We ran DFT-r2SCAN on a Zn atom (bonded to 4 O; 2.99 Å from the defect) at an O vacancy (charge 0; the missing O was bonded to 1 In, 1 Ga and 2 Zn; nearest metals Zn at 2.1 Å, Ga at 2.2 Å, In at 2.3 Å, Zn at 2.4 Å and Zn at 3.0 Å) in low-density a-InGaZnO4 (ρ = 4.75 g/cm³) (remark: not checked against measurements; a learned potential made the glass; with the core hole its sign may differ) and found that its initial-state Zn 1s binding-energy shift (relative to its element's mean in the defect-free film) is 0.40 eV and its initial-state Zn 1s binding-energy shift (relative to the same atom without the defect) is -0.20 eV.